First-principles data

formula & space group & method & result \\
\hline
trigonal LaTiBiO₆ & P312 & PBE & lowest optical phonon at the zone centre (negative if imaginary) 66.10 cm⁻¹; mean electronic relative permittivity 5.604; long-wavelength refractive index (mean over directions) 2.367 \\
trigonal AlB₂N₃ & P3m1 & PBEsol & lowest optical phonon at the zone centre (negative if imaginary) 123.0 cm⁻¹; mean electronic relative permittivity 4.929; long-wavelength refractive index (mean over directions) 2.220; birefringence (extraordinary less ordinary index) 0.038 \\
orthorhombic VReIrPt & Pmm2 & PET-MAD-S 1.6 (machine-learned potential) & lowest optical phonon at the zone centre (negative if imaginary) 93.02 cm⁻¹ \\
GaAlSb2 & P-4m2 & PET-OMAD-S (machine-learned potential) & lowest optical phonon at the zone centre (negative if imaginary) 60.72 cm⁻¹ \\